Simulation summary

With harmonic transition-state theory on optB88-vdW//rev-vdW-DF2, we obtain for the loss of one O atom from adsorbed MoO₂I₂ to the Mo(111) surface, leaving MoOI₂* and O* (remark: the same calculation in rev-vdW-DF2 missed its lab check on barriers; a bond is so stretched that an adsorbate may be little more than its pieces; a lower minimum than the products' lies just after the saddle; it probably has a faster way to split) a log₁₀(k_−1/s⁻¹), reverse step, per site with θ = 1 for each reacting adsorbate, T = 300 °C of 8.8.
Calculations on the reaction SiI* → I* + Si* on Si-terminated hexagonal MoSi2(10-11) with harmonic transition-state theory on rev-vdW-DF2 (remark: this method missed its lab check on barriers; the surface itself rearranges; the barrier may be too low, as DFT didn't follow the whole path) yield a log₁₀(k_−1/s⁻¹), reverse step, per site with θ = 1 for each reacting adsorbate, T = 300 °C of 6.5.
Calculations on the reaction TiCl4* + Si* → TiCl3* + SiCl* on Si-terminated C49-TiSi2(021) (axes a < c < b) with harmonic transition-state theory on optB88-vdW//rev-vdW-DF2 (remark: the same calculation in rev-vdW-DF2 missed its lab check on barriers; the surface itself rearranges; the barrier may be too low, as DFT didn't follow the whole path; DFT didn't follow the whole path) yield a log₁₀(k_−1/s⁻¹), reverse step, per site with θ = 1 for each reacting adsorbate, T = 300 °C of 0.6.